Computed values

- Mg2Pd3Cu3 (Pmmm), neutral Vac_Cu (next to 4 Cu, 4 Mg and 4 Pd), 32-atom supercell, referenced to the pure elements: PET-OMAD-S (machine-learned potential) E_f 0.84 eV